* Rh2Zn6Ga (space group C2/m): r2SCAN mean Bader atomic volume of rhodium 17.5 Å3, mean Bader atomic volume of zinc 12.8 Å3, mean Bader atomic volume of gallium 12.2 Å3
* YMnGe3 (space group P63/mmc): r2SCAN mean Bader atomic volume of yttrium 15.9 Å3, mean Bader atomic volume of manganese 12.1 Å3, mean Bader atomic volume of germanium 21.8 Å3
* Ag3RhCl6 (space group P21/c): r2SCAN mean Bader atomic volume of silver 19.4 Å3, mean Bader atomic volume of rhodium 13.3 Å3, mean Bader atomic volume of chlorine 23.6 Å3
* IrPdSi2 (space group Pmc21): r2SCAN mean Bader atomic volume of iridium 19.7 Å3, mean Bader atomic volume of palladium 16.8 Å3, mean Bader atomic volume of silicon 10.7 Å3
* Ni5Pd3 (space group P4/mmm): r2SCAN mean Bader atomic volume of nickel 10.9 Å3, mean Bader atomic volume of palladium 14.6 Å3
* Ca4PdAgAu2 (space group R-3m): r2SCAN mean Bader atomic volume of calcium 14.0 Å3, mean Bader atomic volume of palladium 31.3 Å3, mean Bader atomic volume of silver 30.3 Å3, mean Bader atomic volume of gold 34.4 Å3
* Zr4Ru5In (space group P4/mmm): r2SCAN mean Bader atomic volume of zirconium 12.9 Å3, mean Bader atomic volume of ruthenium 20.9 Å3, mean Bader atomic volume of indium 16.0 Å3
* Rb2LiPuBr5 (space group Cmc21): r2SCAN+U mean Bader atomic volume of rubidium 29.4 Å3, mean Bader atomic volume of lithium 4.0 Å3, mean Bader atomic volume of plutonium 25.6 Å3, mean Bader atomic volume of bromine 44.7 Å3
* Rb2SrCaF6 (space group P21/c): r2SCAN mean Bader atomic volume of rubidium 26.4 Å3, mean Bader atomic volume of strontium 16.7 Å3, mean Bader atomic volume of calcium 11.5 Å3, mean Bader atomic volume of fluorine 17.8 Å3
* Ca2Mg3Zn (space group P63/mmc): r2SCAN mean Bader atomic volume of calcium 17.5 Å3, mean Bader atomic volume of magnesium 23.2 Å3, mean Bader atomic volume of zinc 49.6 Å3
* Pd2PtCu5 (space group I4/mmm): r2SCAN mean Bader atomic volume of palladium 15.3 Å3, mean Bader atomic volume of platinum 17.9 Å3, mean Bader atomic volume of copper 10.9 Å3
* CaZnF4 (space group I41/amd): r2SCAN mean Bader atomic volume of calcium 11.4 Å3, mean Bader atomic volume of zinc 11.9 Å3, mean Bader atomic volume of fluorine 16.1 Å3
* Sc6MnCo5 (space group Immm): r2SCAN mean Bader atomic volume of scandium 11.0 Å3, mean Bader atomic volume of manganese 20.6 Å3, mean Bader atomic volume of cobalt 21.2 Å3
* BaCo2GeAs (space group I4mm): r2SCAN mean Bader atomic volume of barium 26.1 Å3, mean Bader atomic volume of cobalt 13.9 Å3, mean Bader atomic volume of germanium 22.6 Å3, mean Bader atomic volume of arsenic 23.2 Å3
* C16H12FNO5S (space group P-1): r2SCAN+rVV10 mean Bader atomic volume of carbon 9.8 Å3, mean Bader atomic volume of hydrogen 6.2 Å3, mean Bader atomic volume of oxygen 16.9 Å3, mean Bader atomic volume of nitrogen 22.5 Å3, mean Bader atomic volume of sulfur 5.7 Å3, mean Bader atomic volume of fluorine 16.0 Å3
* NaIn5Br6 (space group C2/m): r2SCAN+rVV10 mean Bader atomic volume of sodium 9.6 Å3, mean Bader atomic volume of indium 29.2 Å3, mean Bader atomic volume of bromine 36.8 Å3
* Sr2Ni(SeO3)2Cl2 (space group P21/c): r2SCAN+U mean Bader atomic volume of strontium 17.3 Å3, mean Bader atomic volume of nickel 9.4 Å3, mean Bader atomic volume of selenium 14.8 Å3, mean Bader atomic volume of chlorine 26.9 Å3, mean Bader atomic volume of oxygen 13.9 Å3
* Na2CeVF8 (space group P2/m): r2SCAN+U mean Bader atomic volume of sodium 8.2 Å3, mean Bader atomic volume of cerium 17.8 Å3, mean Bader atomic volume of vanadium 8.1 Å3, mean Bader atomic volume of fluorine 14.8 Å3
* SrRh (space group Pnma): r2SCAN mean Bader atomic volume of strontium 21.7 Å3, mean Bader atomic volume of rhodium 33.1 Å3
* C16H14CoN8 (space group P21/c): r2SCAN+rVV10 mean Bader atomic volume of cobalt 8.9 Å3, mean Bader atomic volume of carbon 9.8 Å3, mean Bader atomic volume of nitrogen 17.5 Å3, mean Bader atomic volume of hydrogen 6.7 Å3
* Zr3Rh2PdZn3 (space group P-62m): r2SCAN mean Bader atomic volume of zirconium 14.2 Å3, mean Bader atomic volume of rhodium 22.1 Å3, mean Bader atomic volume of palladium 20.0 Å3, mean Bader atomic volume of zinc 15.2 Å3
* SrPt2Al3 (space group C2/m): r2SCAN mean Bader atomic volume of strontium 19.6 Å3, mean Bader atomic volume of platinum 37.4 Å3, mean Bader atomic volume of aluminum 8.6 Å3
* PaPt2Al (space group P63/mmc): r2SCAN mean Bader atomic volume of protactinium 19.4 Å3, mean Bader atomic volume of platinum 24.4 Å3, mean Bader atomic volume of aluminum 7.4 Å3
* BaSr2ThSe7 (space group Imm2): r2SCAN+rVV10 mean Bader atomic volume of barium 24.7 Å3, mean Bader atomic volume of strontium 20.8 Å3, mean Bader atomic volume of thorium 20.7 Å3, mean Bader atomic volume of selenium 34.5 Å3
* ZnNpO4 (space group Cmmm): r2SCAN+U mean Bader atomic volume of zinc 9.1 Å3, mean Bader atomic volume of neptunium 14.2 Å3, mean Bader atomic volume of oxygen 12.7 Å3
* Rb3NaIr2O9 (space group P63/mmc): r2SCAN mean Bader atomic volume of rubidium 23.8 Å3, mean Bader atomic volume of sodium 8.0 Å3, mean Bader atomic volume of iridium 10.3 Å3, mean Bader atomic volume of oxygen 14.9 Å3
* Eu2H3Cl (space group P-3m1): r2SCAN mean Bader atomic volume of europium 19.3 Å3, mean Bader atomic volume of hydrogen 9.3 Å3, mean Bader atomic volume of chlorine 28.1 Å3
* Ba3MnThS6 (space group R-3c): r2SCAN+rVV10 mean Bader atomic volume of barium 26.2 Å3, mean Bader atomic volume of manganese 11.5 Å3, mean Bader atomic volume of thorium 22.0 Å3, mean Bader atomic volume of sulfur 29.9 Å3
* Zr2Co3Ge2 (space group R3m): r2SCAN mean Bader atomic volume of zirconium 13.3 Å3, mean Bader atomic volume of cobalt 13.7 Å3, mean Bader atomic volume of germanium 18.3 Å3
* Ni3Pt2 (space group Pm): r2SCAN mean Bader atomic volume of nickel 10.5 Å3, mean Bader atomic volume of platinum 16.2 Å3
* SrRh2Ge2 (space group I4/mmm): r2SCAN mean Bader atomic volume of strontium 17.9 Å3, mean Bader atomic volume of rhodium 19.8 Å3, mean Bader atomic volume of germanium 19.0 Å3
* SrSn2F6 (space group C2/c): r2SCAN mean Bader atomic volume of strontium 16.7 Å3, mean Bader atomic volume of tin 23.9 Å3, mean Bader atomic volume of fluorine 14.8 Å3